Simulation summary

According to r2SCAN+rVV10, Ra4Bi2O (I4mm) has a modulus of rigidity of 18 GPa and an E-modulus of 46 GPa.
According to DFT-r2SCAN, warwickite-type MgGaO(BO$_3$) has a modulus of rigidity of 82 GPa and an E-modulus of 210 GPa.
According to r2SCAN+rVV10, ordered Hg$_{0.75}$Cd$_{0.25}$Te (P$\bar{4}$3m) has a modulus of rigidity of 13 GPa and an E-modulus of 36 GPa.
According to DFT-r2SCAN, the yttrium gallium nitride Y$_3$GaN$_2$ (P6$_3$/mmc) has a modulus of rigidity of 74 GPa and an E-modulus of 182 GPa.
According to DFT-r2SCAN, NbO(AsO$_4$) (Pnma) has a modulus of rigidity of 41 GPa and an E-modulus of 110 GPa.
According to DFT-r2SCAN, the thorium tin oxide ThSn$_2$O$_6$ (C2/m) has a modulus of rigidity of 62 GPa and an E-modulus of 164 GPa.
According to DFT-r2SCAN, Fe$_2$Co$_3$Ga intermetallic (P$\bar{3}$m1) has a modulus of rigidity of 113 GPa and an E-modulus of 286 GPa.
According to DFT-r2SCAN, delafossite AgScO2 (R-3m) has a modulus of rigidity of 40 GPa and an E-modulus of 109 GPa.
At the DFT-r2SCAN level, Ta$_3$Al intermetallic (Cmcm) shows a modulus of rigidity of 82 GPa and an E-modulus of 216 GPa.
According to r2SCAN+rVV10, Bi$_2$GeS$_4$ (R3m) has a modulus of rigidity of 22 GPa and an E-modulus of 54 GPa.
According to DFT-r2SCAN, the tantalum gallium carbide Ta$_6$GaC$_4$ (Cmcm) has a modulus of rigidity of 147 GPa and an E-modulus of 371 GPa.
According to DFT-r2SCAN, rutile ZnF2 (P42/mnm) has a modulus of rigidity of 38 GPa and an E-modulus of 102 GPa. When it is measured, the shear modulus is 39.37 GPa (rutile, 296 K, Hill average from single-crystal elastic constants, ultrasonic pulse).
According to DFT (LDA), MnP-type chromium(III) phosphide (Pnma) has a modulus of rigidity of 155 GPa and an E-modulus of 381 GPa.
At the DFT-r2SCAN level, CsAg(SeO$_4$)$_2$ (C2/m) shows a modulus of rigidity of 14 GPa and an E-modulus of 35 GPa.
At the DFT-r2SCAN level, TiMn$_2$Ga$_5$ intermetallic (I4/mmm) shows a modulus of rigidity of 73 GPa and an E-modulus of 175 GPa.
At the DFT-r2SCAN level, the sodium phosphide NaP$_5$ (Pnma) shows a modulus of rigidity of 22 GPa and an E-modulus of 56 GPa.
According to r2SCAN+rVV10, luzonite-type In$_{0.25}$Ga$_{0.75}$As has a modulus of rigidity of 41 GPa and an E-modulus of 103 GPa.
At the r2SCAN+rVV10 level, the holmium gallium selenide Ho$_4$GaSe$_3$ (I4/mmm) shows a modulus of rigidity of 52 GPa and an E-modulus of 129 GPa.
At the DFT-r2SCAN level, the strontium rhodium carbide Sr$_2$RhC$_2$ (P$\bar{3}$m1) shows a modulus of rigidity of 24 GPa and an E-modulus of 64 GPa.
According to DFT-r2SCAN, the hafnium indium carbide Hf$_3$InC (Pm$\bar{3}$m) has a modulus of rigidity of 83.1 GPa and an E-modulus of 211 GPa.
At the DFT-r2SCAN level, the cadmium zinc telluride CdZn$_2$Te$_3$ (Imm2) shows a modulus of rigidity of 21 GPa and an E-modulus of 54 GPa.
At the r2SCAN+rVV10 level, SrAs$_2$O$_6$ (P$\bar{3}$1m) shows a modulus of rigidity of 67 GPa and an E-modulus of 172 GPa.
According to r2SCAN+rVV10, monoclinic ZrO2 (P21/c) has a modulus of rigidity of 93 GPa and an E-modulus of 237 GPa. As measured, it has a shear modulus of 96 GPa (monoclinic, polycrystal, 298 K) and a Young's modulus of 240 GPa (monoclinic, ceramic).
According to DFT-r2SCAN, DyZrSn (P4/nmm) has a modulus of rigidity of 37 GPa and an E-modulus of 97 GPa.
At the r2SCAN+rVV10 level, the indium tantalum oxide InTa$_7$O$_{19}$ (P$\bar{6}$c2) shows a modulus of rigidity of 55 GPa and an E-modulus of 152 GPa.
According to DFT-r2SCAN, TiTa$_6$W$_5$ intermetallic (Immm) has a modulus of rigidity of 85 GPa and an E-modulus of 229 GPa.
According to DFT-r2SCAN, Cu2MgGeSe4 (I-42m) has a modulus of rigidity of 25 GPa and an E-modulus of 66 GPa.
According to DFT-r2SCAN, the hafnium titanium nitride Hf$_2$Ti$_2$N$_3$ (C2/m) has a modulus of rigidity of 138 GPa and an E-modulus of 346 GPa.
At the r2SCAN+U level, Sm2MgTiO6 (P21/c) shows a modulus of rigidity of 95 GPa and an E-modulus of 240 GPa.
At the DFT-r2SCAN level, Ba4Pd5PtP6 (Immm) shows a modulus of rigidity of 42 GPa and an E-modulus of 109 GPa.
According to r2SCAN+rVV10, germanium(IV) selenide (C2/c) has a modulus of rigidity of 8 GPa and an E-modulus of 20 GPa. Experimentally, GeSe2 (amorphous) has a shear modulus of 11 GPa and a Young's modulus of 27.5 GPa.
According to DFT-r2SCAN, the copper cadmium aluminum sulfide CuCdAlS$_3$ (Cm) has a modulus of rigidity of 28 GPa and an E-modulus of 74 GPa.